Simulation summary

At the r2SCAN+rVV10 level, amorphous As31Ge7Se62 (remark: a learned potential made the glass) shows a density of 4.29 g/cc.

At the r2SCAN+rVV10 level, non-crystalline Zr-Ta-O (cation ratio Zr:Ta = 65:35) (remark: a learned potential made the glass) shows a density of 6.489 g/cc, a modulus of elasticity of 126.678 GPa, a mean cation coordination number of 6.333, an average bond distance of 2.089 angstrom and a ΔE<sub>f</sub> of -3.417 eV per atom.

At the r2SCAN+rVV10 level, non-crystalline Zr<sub>38.5</sub>O<sub>30.8</sub>N<sub>30.8</sub> (remark: a learned potential made the glass) shows a density of 5.56 g/cc.

According to r2SCAN+rVV10, non-crystalline Sn-doped Ga<sub>2</sub>O<sub>3</sub> (22 cation % Sn) (remark: a learned potential made the glass) has a density of 5.609 g/cc, a modulus of elasticity of 123.074 GPa, a mean cation coordination number of 4.874, an average bond distance of 1.940 angstrom and a ΔE<sub>f</sub> of -1.928 eV per atom.